DFT results

According to r²SCAN+rVV10, bis(tert-butylimido)bis(dimethylamido)molybdenum adsorbed on a full inhibitor layer of pyridine (bound by pyridine → C5H4N* + ½ H2; 4.7 per nm²) on bare W(110) slab (cell footprint 1.48 nm²) has a shortest intermolecular H···H contact (molecule to inhibitor) of 2.03 Å, a Mo height of the precursor above the pristine layer's top heavy atom of 4.0 Å and a net Bader charge on the adsorbed molecule of 0.00 e.